DFT results

| Compound | Symmetry | Case | Method | Remark | Substitutional energy [eV] |
|---|---|---|---|---|---|
| WSTe | P3m1 | P-for-Te substitution (site 1 of 4), 1 in 12 | PET-OMAD-S (machine-learned potential) | doubtful: it includes the strain energy of another functional's geometry | -0.54 |
| Si6GeSn5 | P3m1 | Sb-for-Sn substitution (site 5 of 5), 1 in 15 | DFT-PBE | doubtful | 0.50 |
| 15R-SiC | R3m | B substituting for Si (site 4 of 5), 1 in 20 | MACE-MPA-0 (machine-learned potential) | - | 1.58 |
| ordered Hf0.5Zr0.5C | R-3m | B-for-C substitution, 1 in 32 | PET-OMat-S (machine-learned potential) | - | 1.29 |
| ordered Sn0.5Si0.5C | I-42d | Ga-for-Sn substitution, 1 in 8 | r2SCAN+rVV10 | doubtful: it includes the strain energy of another functional's geometry | 0.42 |
| WMoS2Te2 | P3m1 | V substituting for W, 1 in 4 | DFT-PBE | doubtful: it includes the strain energy of another functional's geometry | -0.57 |
| BaPtSi3 | I4mm | Rb substituting for Ba, 1 in 5 | PET-MAD-S 1.6 (machine-learned potential) | - | 2.30 |
| 2H-SnS2 | - | Sb-for-Sn substitution, under -2.4% of biaxial strain in the (0001) plane, 1 in 9 | DFT (LDA) | doubtful: it includes the strain energy of another functional's geometry | 1.07 |